compound & system & functional & remark & ⁷¹Ga quadrupole coupling constant (C_Q) [MHz] \\
\hline
low-density non-crystalline InGaZnO4 (mass density 5.53 g/cm³) & Ga atom (bonded to 4 O; 3.05 Å from the defect) at interstitial H (charge +1; as a hydroxyl; nearest metals Ga at 2.4 Å, Ga at 2.6 Å, Zn at 2.6 Å, Zn at 2.9 Å and Ga at 3.0 Å) & LAK on r²SCAN geometries & such values missed their lab check; a learned potential made the glass & 11.3 \\